crystal; space group; theory; mean energy for a set of vacant lattice sites [eV]
Nb5Si4 (niobium silicide); P4_12_12; DFT (r2SCAN); 0.98
Hf3Ni4Ge2Si2; Immm; DFT (r2SCAN); 1.65